PBE0-D3(BJ)//ωB97X-D3(BJ) predicts that gaseous MoF2 (name: molybdenum difluoride) (remark: not checked against measurements; a ground state's spin is unsure) has an adiabatic electron affinity of 1.39 eV and an anion vertical detachment energy of 2.07 eV.